alpha-Al2O3 (space group R-3c), Ca on Al's site, charge +2, spin 3/2, about C3 symmetry, nucleus: O with 3 Al at 1.87 to 1.95 Å, 1 O at 2.14 Å and 1 Ca at 2.16 Å, 2.14 Å from the atom with the most spin, mean of 3 alike | HSE06 (remark: the ground state is unsure) | isotropic ¹⁷O hyperfine coupling a -21.4 MHz | axial ¹⁷O hyperfine coupling b (A∥ = a + 2b) -24.7 MHz | quadrupole coupling eQVzz/h of ¹⁷O -7.12 MHz | field-gradient asymmetry η 0.27 | net spin on the atom (in its Voronoi cell) 0.445 electrons | net s spin on the atom (in its PAW sphere) 0.011 electrons
monoclinic ZrO2, point defect Mn_{Zr}, charge -2, spin 5/2, about C1 symmetry, nucleus: O with 2 Zr at 1.98 to 2.07 Å and 1 Mn at 2.12 Å, 2.12 Å from the atom with the most spin | r2SCAN on HSE06 geometries (remark: in a test radical the isotropic part was over 25% off the all-electron value) | isotropic ¹⁷O hyperfine coupling a -8.70 MHz | axial ¹⁷O hyperfine coupling b (A∥ = a + 2b) -0.99 MHz
HfO2 (space group #29), (Ti_{Hf} + H_{i}) complex, charge -3, spin 1, about C1 symmetry, nucleus: O with 3 Hf at 2.04 to 2.32 Å, 1 H at 2.15 Å and 1 Ti at 2.25 Å, 2.25 Å from the atom with the most spin | r2SCAN on HSE06 geometries (remark: the electron may be partly the host's own; in a test radical the isotropic part was over 25% off the all-electron value) | isotropic ¹⁷O hyperfine coupling a 0.22 MHz | axial ¹⁷O hyperfine coupling b (A∥ = a + 2b) -0.54 MHz
HfZrO4 (space group Pc), Si on Hf's site next to Ta on Hf's site, polar orthorhombic phase, Hf and Zr in alternate (001) planes, charge 0, spin 1/2, about C1 symmetry, nucleus: O with 1 Ta at 2.06 Å, 1 Hf at 2.12 Å and 1 Zr at 2.13 Å, 2.06 Å from the atom with the most spin | DD-PBE0 on HSE06 geometries (remark: this charge is never the stable one) | isotropic ¹⁷O hyperfine coupling a 4.00 MHz | axial ¹⁷O hyperfine coupling b (A∥ = a + 2b) -3.04 MHz | quadrupole coupling eQVzz/h of ¹⁷O 2.16 MHz | net spin on the atom (in its Voronoi cell) 0.040 electrons
α-quartz SiO2, point defect Te_{O}, charge +1, spin 1/2, about C1 symmetry, nucleus: O with 2 Si at 1.61 to 1.62 Å, 2.97 Å from the atom with the most spin | PBEsol on HSE06 geometries | isotropic ¹⁷O hyperfine coupling a -5.57 MHz | axial ¹⁷O hyperfine coupling b (A∥ = a + 2b) -2.58 MHz | quadrupole coupling eQVzz/h of ¹⁷O -5.22 MHz | net spin on the atom (in its Voronoi cell) 0.019 electrons
ZrSiO4 (space group I41/amd), vacancy of Si, charge 0, spin 1, about C1 symmetry, nucleus: O with 1 Si at 1.64 Å and 2 Zr at 2.17 to 2.24 Å, 2.65 Å from the atom with the most spin | r2SCAN on HSE06 geometries (remark: a lower, rearranged state exists; the state is in doubt; in a test radical the isotropic part was over 25% off the all-electron value) | isotropic ¹⁷O hyperfine coupling a -3.52 MHz | axial ¹⁷O hyperfine coupling b (A∥ = a + 2b) -2.42 MHz
β-Ga2O3, (Li_{Ga} + V_{O}) complex, charge -1, spin 1/2, on the O site with 3 Ga at a mean 1.91 Å and the Ga site with 6 O at a mean 2.00 Å, about C1 symmetry, nucleus: O with 3 Ga at 1.83 to 1.95 Å, 3.26 Å from the atom with the most spin | PBEsol on HSE06 geometries (remark: this charge is never the stable one) | isotropic ¹⁷O hyperfine coupling a -13.0 MHz | axial ¹⁷O hyperfine coupling b (A∥ = a + 2b) -2.33 MHz | quadrupole coupling eQVzz/h of ¹⁷O 4.95 MHz | net spin on the atom (in its Voronoi cell) 0.026 electrons
rutile (TiO2), point defect Ir_{Ti}, charge 0, spin 1/2, about C2h symmetry, nucleus: O with 2 Ti at 1.95 to 1.97 Å and 1 Ir at 1.98 Å, 1.98 Å from the atom with the most spin, mean of 2 alike | r2SCAN on HSE06 geometries (remark: in a test radical the isotropic part was over 25% off the all-electron value) | isotropic ¹⁷O hyperfine coupling a -9.16 MHz | axial ¹⁷O hyperfine coupling b (A∥ = a + 2b) -11.4 MHz
hafnon (HfSiO4), (La_{Hf} + H_{i}) complex, charge +2, spin 1, about C1 symmetry, nucleus: O with 1 Si at 1.66 Å and 2 Hf at 2.19 to 2.29 Å, 2.25 Å from the atom with the most spin | HSE06 (remark: the defect's images may have set the spin's place) | isotropic ¹⁷O hyperfine coupling a -27.0 MHz | axial ¹⁷O hyperfine coupling b (A∥ = a + 2b) -28.7 MHz | quadrupole coupling eQVzz/h of ¹⁷O 4.21 MHz | field-gradient asymmetry η 0.89 | net spin on the atom (in its Voronoi cell) 0.343 electrons | net s spin on the atom (in its PAW sphere) 0.009 electrons
MgO (space group Fm-3m), Ga on Mg's site next to Ga on Mg's site, charge -1, spin 1/2, about C2h symmetry, nucleus: O with 5 Mg at 2.07 to 2.14 Å and 1 Ga at 2.16 Å, 2.16 Å from the atom with the most spin, mean of 2 alike | r2SCAN on HSE06 geometries (remark: this charge is never the stable one; in a test radical the isotropic part was over 25% off the all-electron value) | isotropic ¹⁷O hyperfine coupling a -48.5 MHz | axial ¹⁷O hyperfine coupling b (A∥ = a + 2b) -5.89 MHz
rutile GeO2, point defect Ni_{Ge}, charge -2, spin 1, about D2h symmetry, nucleus: O with 2 Ge at 1.81 Å and 1 Ni at 1.99 Å, 1.99 Å from the atom with the most spin, mean of 4 alike | DD-PBE0 on HSE06 geometries | isotropic ¹⁷O hyperfine coupling a -27.1 MHz | axial ¹⁷O hyperfine coupling b (A∥ = a + 2b) -4.48 MHz | net spin on the atom (in its Voronoi cell) 0.040 electrons